First-principles data

Q: What does r2SCAN give for P on N's site next to interstitial N in wurtzite GaN (P63mc) (charge +1, C1 symmetry, local vibrational mode: the 2nd highest of 6 found about its light atoms) (remark: may lie within the host's longitudinal optical band)?
A: The harmonic wavenumber shift Δν for ¹⁵N-for-¹⁴N substitution at the defect's nitrogen atom is -1.7 cm^-1.